At the r2SCAN shifted to the HSE06 gap with spin–orbit coupling level, Na₃BiO(OH)₄·2H₂O (P1̄) shows a refractive index at long wavelengths of 1.69, an electronic permittivity of 2.87, a refractive index at 589 nm of 1.72, a birefringence at long wavelengths of 0.066, a birefringence at 589 nm of 0.079 and a Abbe number of 31.
At the r2SCAN+U level, YbMnO4 (I41/amd) shows an interband ε2 (3 eV) of 1.7 and an interband ε2 (5 eV) of 5.3.
According to r2SCAN, YScTeSe (R3m) has a plasma frequency of 1.00 eV, a rms Fermi velocity of 2.93 ×10⁵ m/s, a resistivity times mean free path of 150 ×10⁻¹⁶ Ω m², a lowest plasma frequency of 0.86 eV, a highest plasma frequency of 1.07 eV and a resistivity times mean free path along best axis of 134 ×10⁻¹⁶ Ω m².
At the r2SCAN level, Ag₂Au (C2/m) shows a volume of 17 Å³/atom.